{"compound": "C4 N4 Ta1 V3 Zr4", "space_group": "P3m1", "method": "GGA-PBEsol", "DOS near E_F (about ±0.4 eV) [states/eV per atom]": 0.658, "spin polarization near the Fermi level [%]": -0.96, "maximum spin magnetic moment on a single atom [μB]": 0.191, "mixing enthalpy with respect to P3m1 TaZrCN and P3m1 VZrCN [meV per atom]": 6.218}